amorphous-phase InGaZnO₄, O atom (bonded to 1 In and 3 Ga; to 1 In and 2 Ga without the defect; 2.76 Å from the defect) at an O vacancy (charge 0; the missing O was bonded to 2 Ga and 1 Zn; nearest metals Ga at 1.1 Å, Zn at 2.1 Å, Ga at 2.8 Å, Ga at 3.0 Å and Ga at 3.2 Å)
functional: r2SCAN
remark: not checked against measurements; a learned potential made the glass; with the core hole its sign may differ
initial-state O 1s binding-energy shift (relative to its element's mean in the defect-free film): 0.49 eV
initial-state O 1s binding-energy shift (relative to the same atom without the defect): 0.40 eV

V (Im-3m), C migration by the interstitial mechanism, under 1 bar each of CH4 and H2, as if the solution stayed dilute and no compound formed
functional: r²SCAN + harmonic transition-state theory
remark: this method missed its lab check on diffusivities; run without spin, though r2SCAN would give the crystal moments; beyond the dilute limit, so only a formal value
log10 of the permeability in atoms/(m s) (100 °C): 16.8
log10 of the permeability in atoms/(m s) (400 °C): 21.7
log10 of the permeability in atoms/(m s) (800 °C): 24.2

MoCl₅ adsorbed on the hydroxylated (10-10) surface of wurtzite ZnO carrying 3.0 terminal OH, 3.0 bridging OH and 3.0 H₂O per nm², coverage 0.75 × 10¹⁴ cm⁻², molecular state
functional: r²SCAN+rVV10
remark: not checked against measurements; at best metastable, as a reacted form is lower in r2SCAN+rVV10; a bond of the surface opens
adsorption energy (negative if bound): -2.90 eV

zincblende AlP, arsenic at the aluminum position, optimal growth conditions for doping, As at 0 eV and Al at -1.49 eV on a chemical-potential scale where the pure elements are 0
functional: r²SCAN with HSE06 band edges
remark: not checked against measurements
formation energy with Fermi level at valence band top (charge +2): -0.66 eV
formation energy with Fermi level at valence band top (charge +1): 0.22 eV
formation energy with Fermi level at valence band top (charge 0): 1.64 eV
formation energy with Fermi level at valence band top (charge -1): 4.18 eV
formation energy with Fermi level at valence band top (charge -2): 6.97 eV
formation energy with Fermi level in mid gap: 1.36 eV

gaseous Sn(NEtMe), name: (ethylmethylamido)tin
functional: ωB97M-V//ωB97X-D3(BJ)
Sn 5p share of the extra electron's orbital in the relaxed anion: 90 %
N 2p share of the extra electron's orbital in the relaxed anion: 6 %
root-mean-square radius of the extra electron's orbital in the relaxed anion: 2.3 Å

a 4-atom Ta cluster on monolayer WSe2, lowest form found, unreacted with the surface
functional: HSE06+D3(BJ)//r²SCAN+rVV10
remark: the same calculation in r2SCAN+rVV10 missed its lab check; rests on an intact structure that is metastable against reacting with the surface
binding energy per atom against isolated adatoms (positive if bound): 2.69 eV
energy to split into adsorbed clusters of 2 and 2 atoms: 5.56 eV

H₂SO₄-mediated Si–O bond scission in the SiO₂ model cluster SiF₃-OSi(OH)₃ in water, explicit solvation by 3 extra waters, 1 molar etchant in preassociated form, associative channel
functional: LC-ωPBE-D3(BJ)/SMD//B3LYP-D4
remark: this method missed its lab check
Gibbs energy of the product complex relative to the separated reactants (25 °C): 38.3 kJ/mol

amorphous In-Ga oxide (In:Ga = 1:1), In atom (bonded to 7 O; 3.31 Å from the defect) at interstitial H (charge -1; as H on metal; nearest metals Ga at 1.7 Å, In at 2.0 Å, Ga at 2.7 Å, In at 3.3 Å and In at 3.3 Å)
functional: r2SCAN
remark: such values missed their lab check, which had only other elements; a learned potential made the glass; usually not the lowest form at this charge
quadrupole coupling C_Q of ¹¹⁵In: -161 MHz
field-gradient asymmetry η: 0.48

O-deficient, In-doped monoclinic ZrO₂ (P21/c), 6.25% of cation sites holding In and 1.56% of O sites empty for charge neutrality, lattice-matched to the polar phase's (111) plane under +2% biaxial strain, own minimum-energy orientation, cation disorder from a single Zr₃₀In₂O₆₃ SQS
functional: r2SCAN
remark: not checked against measurements
shortest edge of the pseudocubic cell: 4.997 Å
middle edge of the pseudocubic cell: 5.167 Å
longest edge of the pseudocubic cell: 5.347 Å

aqueous [Cr(NH₃)₄(H₂O)₂]³⁺ ion, S = 3/2 state in an octahedral environment
functional: ωB97M-V/SMD//B3LYP-D4 with no outer waters
HOMO energy: -11.997 eV
LUMO energy (may be a diffuse state): 0.109 eV
continuum solvation energy: -1866.5 kJ/mol
dipole moment (about the center of mass): 0.05 D

OH-terminated α-cristobalite SiO₂(101) bearing 4.9 single Si–OH groups per square nanometer, Hf atom (in C3H11HfO6Ti; bonded to 4 O, and to 2 O of the surface) of the adsorbed product of the step Hf-O-H* + Ti(OMe)4 → Hf-O-Ti(OMe)3* + MeOH (earlier: HfCl4 binds at O-H and loses Cl as HCl, then H2O replaces the grafted group's Cl with OH, releasing HCl (three times)), surface coverage 0.61 nm⁻²
functional: r²SCAN ΔSCF on r²SCAN+rVV10 geometries
remark: not checked against measurements; the product may have lower forms; less sure for a transition metal in a compound
core-level Hf 4f7/2 binding-energy shift (relative to Hf bonded to 4 Cl in gaseous HfCl4): -1.80 eV
initial-state part of the Hf 4f7/2 shift (relative to Hf bonded to 4 Cl in gaseous HfCl4): -1.42 eV
final-state (screening) part of the Hf 4f7/2 shift (relative to Hf bonded to 4 Cl in gaseous HfCl4): -0.38 eV

Cu(111) with an adatom, reaction Cu(acac)* → Cu(acac)(g) at the added Cu atom (originally bonded to 3 Cu), 1.37 nm² slab cell
functional: RPBE//r²SCAN+rVV10
remark: not checked against measurements
desorption energy of the etch product: 1.19 eV